First-principles data

α-quartz silica, Zr–Cu complex (Zr_Si–Cu_i), charge +2, spin 1/2, about C1 symmetry, nucleus: O with 2 Si at 1.62 to 1.65 Å, 2.62 Å from the atom with the most spin; DFT-HSE06; principal ¹⁷O hyperfine value (smallest in size): -7.07 MHz; principal ¹⁷O hyperfine value (middle in size): -7.18 MHz; principal ¹⁷O hyperfine value (largest in size): -14.5 MHz; core-polarization part of the isotropic ¹⁷O hyperfine coupling: 1.54 MHz
sapphire (alumina), interstitial Ag atom, μ_tot(q = +3) = 2 μB, μ_tot(q = +2) = 1 μB; DFT-HSE06 (remark: the same atoms are lower as another defect; such energies were too low in their lab check); vertical emission energy if radiative (electron capture at charge +3): 5.85 eV; vertical photoionization energy (hole release from charge +3): 2.27 eV
reaction Ni(iPr-amd)2* → Ni(CH3CH(CH3)NC(CH2)NCH(CH3)CH3)(iPr-amd)* + H* on Ni/Si-terminated NiSi(111) precovered with 3.9 CH3 per nm², 1.54 nm² cell, iPr-amd: N,N'-diisopropylacetamidinate; RPBE//rev-vdW-DF2 (remark: the surface itself rearranges; the layer rearranges into a higher form than its reference, and a lower one may exist); energy of the transition state relative to the gas-phase reactant: 5.07 eV
m-hafnium oxide, La–N complex (La_Hf–N_O), charge -1, spin 1/2, on the O site with 4 Hf at a mean 2.20 Å, about C1 symmetry, nucleus: Hf with 6 O at 2.04 to 2.29 Å and 1 N at 2.22 Å, 2.22 Å from the atom with the most spin; PBEsol on HSE06 geometries (remark: this charge is never the stable one); net spin on the atom (in its Voronoi cell): -0.002 electrons
surface reaction CH3CH2I_ads → CH3CHI_ads + H_ads on Ir(111) with 11.6 × 10¹⁴ cm⁻² of preadsorbed F, A = 1.03 nm²; harmonic transition-state theory on optB88-vdW//rev-vdW-DF2 (remark: the same calculation in rev-vdW-DF2 missed its lab check on clean surfaces' barriers); log10 of the forward rate constant in s⁻¹ (200 °C): 4.0; log10 of the forward rate constant in s⁻¹ (300 °C): 5.3; log10 of the forward rate constant in s⁻¹ (400 °C): 6.3; log10 of the backward rate constant in s⁻¹ (300 °C, per site at unit coverages): 5.6
F on O's site in amorphous In-Ga-Zn oxide (In:Ga:Zn = 4:1:1), at an O site originally bonded to In at 2.07 Å, In at 2.10 Å, In at 2.23 Å; HSE06 (relaxed in HSE06) (remark: a learned potential made the glass; not checked against measurements; one site in one model; includes a lasting rearrangement of the glass); Fermi level, counted upwards from the conduction band minimum, at which the ion takes two electrons and parts into a neutral O vacancy and a distant ion (charge +1): 0.73 eV
diamond cubic silicon (Fd-3m), B–Si complex (B_Si–Si_i), μ_tot(q = 0) = 1 μB, μ_tot(q = -1) = 0 μB; DFT-r2SCAN (remark: one charge is never the lowest (negative U); such energies were too low in their lab check); vertical photoionization energy (electron release from charge -1): 0.40 eV; vertical emission energy if radiative (hole capture at charge -1): 0.37 eV; vertical photoionization energy (hole release from charge 0): 0.77 eV
4H-silicon carbide, F substitutional on C adjacent to a vanadium substitutional on Si, 4H polytype, charge 0, spin 1, on the hexagonal site of Si and the quasi-cubic site of C, about Cs symmetry, nucleus: V with 1 F at 1.95 Å and 3 C at 1.99 to 2.01 Å, part of the defect and with the most spin; PBEsol on HSE06 geometries; net spin on the atom (in its Voronoi cell): 1.677 electrons